Calculations on W-site Lu in free-standing 2H-WS$_2$ single layer with HSE06 (remark: such sites, shapes and spins missed their lab check) yield a Bader charge of Lu for the defect in charge state -1 of 1.75 e, a total spin moment, charge state -2 of 1 μB, a d$_{NN}$(Lu–S), q = -2 of 2.56 Å and a Bader charge of Lu for the defect in charge state -2 of 1.73 e.